DFT results

orthorhombic CaIn2Pd (Cmcm)
functional: r2SCAN
modulus of rigidity: 30 GPa
Young's modulus (Y): 77 GPa

orthorhombic Ba2O7Ta2 (Cmcm), tantalum-site tin
functional: the study of a defect (r²SCAN, against HSE06's band edges)
formation energy of the defect with the Fermi level at mid-gap, under growth conditions that favour it: 1.25 eV

Ba2Cu2Al (R-3m), (0001) surface
functional: r2SCAN
remark: on (0001), next to Ba
dissociation barrier of adsorbed H2 (r2SCAN): 0.12 eV
dissociative adsorption barrier of gas-phase H2 (r2SCAN): 0.05 eV
H2 dissociated-state energy with the fragments next to each other (r2SCAN meta-GGA): -1.28 eV
ETS for H2 dissociation in r2SCAN: 0.05 eV

ThNi2Al3 (P6/mmm), (11-21) surface, no spin
functional: r2SCAN
work function φ: 3.99 eV